compound & space group & functional & result \\
\hline
LaPdGeN & P4/nmm & HSE12s+SOC & calculated band-gap energy 0.0 eV \\
NbZn2 & P6/mmm & WC & density of states within about 0.2 eV of the Fermi energy 0.403 states/eV per atom; average v_F 3.562 10⁵ m/s \\